We ran PBEsol ΔSCF on r2SCAN+rVV10 geometries on a Cl atom (bonded to Hf, and to Al of the surface; accepting an H bond from O; one of 2 alike) of intact adsorbed HfCl4 on Al₂O₃(11̄02) (α phase, hydroxylated, terminal OH: 4.1 nm⁻², bridging OH: 4.1 nm⁻²) (adsorption density 0.82 nm⁻²) (remark: not checked against measurements; a bond of the surface opens) and found that its Cl 2p3/2 binding energy shift relative to Cl bonded to Hf in gas-phase HfCl₄ is -2.49 eV. When the aqueous conversion of [Cr(C2H5O7P2)(H2O)4] (octahedral, quartet, ligand bound by 2 phosphoryl O, protonated at alcohol O and phosphoryl O) to [Cr(C2H6O7P2)(OH)(H2O)3] (octahedral, quartet, ligand bound by 2 phosphoryl O, protonated at alcohol O and phosphoryl O ×2) (balanced by liquid water; ligand, in any protonation state: 1-hydroxyethane-1,1-diphosphonate) is calculated with ωB97M-V/SMD//B3LYP-D4 with 12 explicit outer waters and a learned potential's vibrations (remark: not checked against measurements; unsure by about 10 kJ/mol), the standard Gibbs energy difference (products − reactants) at 25 °C is 12.0 kJ mol⁻¹. When the band of the O-H stretch of hydrogen-bonded OH bonded to Si (one mode per cell) at the reacting site before the step O-MoOCl3* + H → O-MoOCl2* + HCl (earlier: MoOCl4 binds at O-H and loses Cl as HCl) on α-cristobalite SiO₂(101) with a single-silanol density of 4.9 nm⁻² (computational cell 1.6 nm² in area) is calculated with PBEsol (remark: such values missed their lab check in r2SCAN+rVV10), the harmonic frequency ω is 3430 1/cm. When CH₃CH₂CHCH₂ on the (100) surface of rhodium is calculated with optB88-vdW//rev-vdW-DF2 (remark: the same calculation in rev-vdW-DF2 missed its lab check on binding energies), the G_ads (harmonic), 10 Pa, 200 °C is -0.27 eV, the G_ads (harmonic), 10 Pa, 300 °C is 0.00 eV and the G_ads (harmonic), 10 Pa, 400 °C is 0.26 eV. We ran r²SCAN on a Pt_Ti center in tetragonal SrTiO₃ [I4/mcm] (total spin moment of 0 μB in the 0 charge state and 1 μB in the -1 charge state) (remark: one charge would lose its carrier to a band; depends on the cell's size; may include a distortion of the host itself; such values missed their lab check) and found that its relaxation energy in charge state 0, from the equilibrium geometry of charge state -1 is 1.21 eV, its Huang–Rhys factor S for relaxation in charge state 0 from the geometry of charge state -1 is 58, its effective phonon energy at charge 0, 0/-1 configuration coordinate is 16 meV, its effective phonon energy at charge -1, 0/-1 configuration coordinate is 16 meV and its emission bandwidth at 0 K for hole capture by a center of charge -1 is 0.48 eV. When a W_Hf center in o-HfO₂ [Pca2₁] (charge -3, spin 1/2, about C1 symmetry, nucleus: Hf with 7 O at 2.06 to 2.20 Å, 3.48 Å from the atom with the most spin) is calculated with PBEsol on HSE06 geometries (remark: the electron may be partly the host's own), the ∫(ρ↑ − ρ↓) dV over the atom's Voronoi cell is 0.005 electrons. When a short-circuited Pt(001)/BaTiO₃(001)/Pt(001) capacitor with a tetragonal P4mm film (TiO₂-terminated, 17 cation planes thick, fcc Pt electrodes lattice-matched to the film, sharp monodomain model, top interface's terminal cations fully replaced by Hf, P pointing up, toward the top interface) is calculated with TASK on r2SCAN+rVV10 geometries (remark: the same calculation in HSE06 missed its lab check), the n-type SBH (polarization away from the interface) is 0.50 eV, the n-type SBH (polarization into the interface) is 0.82 eV, the hole Schottky barrier height with polarization pointing away from the interface is 2.13 eV and the p-type SBH (polarization into the interface) is 1.81 eV. When an O atom (bonded to 3 Ga; 2.43 Å from the defect) at an O vacancy holding two H (charge 0; as two H on metals; the missing O was bonded to 3 Ga; nearest metals Ga at 1.7 Å, Ga at 1.9 Å, Ga at 2.3 Å, Ga at 3.3 Å and Ga at 3.4 Å) in non-crystalline Ga-Zn oxide of metal composition Ga:Zn = 5:1 is calculated with r²SCAN (remark: such values missed their lab check; a learned potential made the glass), the oxygen-17 quadrupolar coupling C_Q is 6.29 MHz and the quadrupolar asymmetry is 0.11.